{"formula": "the reaction Cu(P(CH3)3)(Cp)* → Cu(Cp)* + P(CH3)3* on Al-terminated θ-CuAl2(001)", "xc": "rev-vdW-DF2", "Cu-P bond length in the transition state (breaking bond) [Å]": 2.76, "rigid-slab imaginary frequency at the first-order saddle point, given as a positive number [1/cm]": 71, "Q_ads^TS (Bader, net) [e]": -1.34, "zero-point energy correction to the forward activation energy [eV]": -0.01}
{"formula": "AlH₃(ads) → AlH₂(ads) + H(ads) on CoAl(110) with mixed Al/Co termination", "xc": "rev-vdW-DF2", "remark": "this method missed its lab check", "reaction barrier measured from the adsorbed reactant [eV]": 0.01, "apparent activation energy relative to the gas-phase reactant [eV]": -3.62}
{"formula": "LaSi2", "sg": "I41/amd", "case": "La vacancy", "xc": "r²SCAN + defect scattering theory", "remark": "not checked against measurements", "direction-averaged residual resistivity per atomic percent in the dilute limit [μΩ cm per at.%]": 11.8, "dilute-limit defect resistivity per at.% for current along a [μΩ cm per at.%]": 10.7, "Δρ0,c per at.% in the dilute limit [μΩ cm per at.%]": 14.0}
{"formula": "ordered Mg₀.₅Cd₀.₅Ag", "sg": "#225", "xc": "r²SCAN", "remark": "not checked against measurements", "percentage Mg s character of the projected density of states at the Fermi level [%]": 9, "Mg p contribution to the projected density of states at the Fermi level [%]": 11, "percentage Ag s character of the projected density of states at the Fermi level [%]": 20, "Ag p contribution to the projected density of states at the Fermi level [%]": 28, "Ag d contribution to the projected density of states at the Fermi level [%]": 7, "percentage Cd s character of the projected density of states at the Fermi level [%]": 9}
{"formula": "dried amorphous SiO₂ surface with strained, exposed Si and a free OH density of 1.4 nm⁻²", "case": "surface Si atom (bonded to 4 O, and to N of the adsorbate; 1.4 Å below the adsorbate-free surface's top heavy atom) beside intact adsorbed Hf(NEtMe)4, adsorbed at an areal density of 0.69/nm²", "xc": "r²SCAN on r²SCAN+rVV10 geometries", "remark": "one small patch, and a learned potential made the glass; the surface is metastable, as it has a lower form; at best metastable, as a reacted form is lower", "Si Bader charge (ground state) [e]": 3.19, "atoms-in-molecules (AIM) charge on Si with the core vacancy present and its charge counted [e]": 3.20}
{"formula": "non-crystalline HfO₂ layer over a non-crystalline InGaZn₄O₇ underlayer", "case": "O atom (bonded to 1 H at 0.97 Å, 1 Zn at 1.98 Å and 1 Hf at 2.24 Å; bonded to the added H; 1.2 Å into the amorphous InGaZn4O7 from the interface) at an O vacancy with added NH (charge +4; 0.4 Å into the amorphous InGaZn4O7 from the interface) in a stack", "xc": "r²SCAN ΔSCF on HSE06 geometries", "remark": "atoms' shifts narrowly missed their lab check; one small model of the interface; includes a wider rearrangement of the stack; atoms move off their sites; the passivant doesn't stay bonded at the defect", "core-level shift (CLS) of O 1s from its mean binding energy inside the pristine (defect-free) amorphous InGaZn₄O₇ [eV]": 2.26}
{"formula": "Si", "case": "zinc–nitrogen defect pair (Zn_Si–N_Si), charge 0, spin 1/2, about Cs symmetry, nucleus: Si with 4 Si at 2.36 to 2.37 Å, 3.85 Å from the atom with the most spin, mean of 2 alike", "xc": "DD-PBE0 on HSE06 geometries", "net unpaired spin inside the atomic Voronoi polyhedron [electrons]": 0.017}
{"formula": "gas-phase formation of B(CH₂CH₃)(CH₃)₂ and Zn(C₂H₅)(CH₃) from B(CH₃)₃ and Zn(C₂H₅)₂ via ligand exchange", "xc": "r²SCAN-D4//ωB97X-D3(BJ)", "remark": "not checked against measurements", "heat of reaction ΔH at 298 K [kJ/mol]": -12.0}
{"formula": "gas-phase DEA reaction LaI₂(OH) + e⁻ → LaI(OH) + I⁻", "xc": "r²SCAN-D4//ωB97X-D3(BJ)", "remark": "not checked against measurements", "thermochemical onset at 0 K [eV]": 0.89}
{"formula": "3C-CSi", "case": "cadmium-on-carbon substitution (Cd_C)", "xc": "G0W0@r²SCAN + r²SCAN relaxation energies", "remark": "an unsure finite-size correction; not converged with the cell's size; not checked against measurements", "(3+/4+) level relative to the valence band maximum [eV]": 0.56}
{"formula": "hafnium silicide HfSi₂", "sg": "#63", "case": "interstitial silicon (Siᵢ)", "xc": "RPBE", "remark": "not checked against measurements", "effective energy of formation of the defect at 300 °C, stoichiometric crystal [eV]": 3.30}
{"formula": "interstitial hydrogen near the interface between amorphous ZrO₂ and the underlying amorphous SiO₂", "case": "4.6 Å deep in the amorphous ZrO₂ measured from interface #1, number of bonds: 1 to O for charge +1 e, 3 to Zr for charge -1 e", "xc": "HISS", "remark": "one site in one model; its depth differs with its charge; the same calculation in HSE06 missed its lab check", "(+1/-1) charge transition level above the a-ZrO₂ VBM [eV]": 4.59}
{"formula": "reaction Sc(cyclo[C(CH2)CHCHCHCH])(MeCp)2* → Sc(MeCp)2* + cyclo[C(CH2)CHCHCHCH]* on Al/Sc-terminated Al3Sc(111)", "xc": "harmonic transition-state theory on rev-vdW-DF2", "remark": "this method missed its lab check on barriers; the path may rise further; the path may not begin at the reactant's pose; only an estimate, as no saddle converged", "log10 of the site-normalized backward rate constant in s⁻¹ at unit coverages, 300 °C": 5.4}
{"formula": "h-BN", "case": "interstitial manganese atom (Mnᵢ)", "xc": "r²SCAN+rVV10 with HSE06 band edges", "remark": "a lower state may be missing", "zero-phonon energy for hole capture at a centre of charge 0 [eV]": 3.30, "lattice relaxation energy for hole capture by the 0 charge state [eV]": 0.55, "average phonon energy for hole capture in charge state 0 [meV]": 105, "lower bound on the HR factor for hole capture at charge 0": 5.3, "crossing-point barrier for nonradiative multiphonon hole capture by the center in charge state 0 [eV]": 3.42, "photoluminescence linewidth at room temperature for recombination of a valence-band hole with the defect in charge state 0 [eV]": 0.58}
{"formula": "the gas-phase reaction Pb(OiPr)2 → Pb(OH)(OiPr) + propene", "xc": "transition-state theory on r²SCAN-D4//PBE0-D3(BJ)", "remark": "not checked against measurements", "log10 of the first-order rate coefficient at the high-pressure limit, in s⁻¹, at 200 °C": -12.9, "log10 of the first-order rate coefficient at the high-pressure limit, in s⁻¹, at 300 °C": -8.3, "log10 of the first-order rate coefficient at the high-pressure limit, in s⁻¹, at 400 °C": -5.0}
{"formula": "the gas-phase dissociative ionization e⁻ + FeCl2(CO) → FeCl(CO) + Cl⁺ + 2 e⁻", "xc": "PBE0-D3(BJ)//ωB97X-D3(BJ)", "remark": "not checked against measurements", "thermochemical onset at 0 K [eV]": 16.49}